Calculated properties

HSE06 at r2SCAN's lattice gives the Al–O complex ($\mathrm{Al_{Y}}$–$\mathrm{O_{i}}$) in cubic yttrium oxide (Ia$\bar{3}$) (defect charge +2, C1 point symmetry) an average distance between the defect O atom and 2 neighboring O atoms of 1.419 Å and a mean separation of the defect's aluminum atom from 3 neighbouring oxygen atoms of 1.861 Å.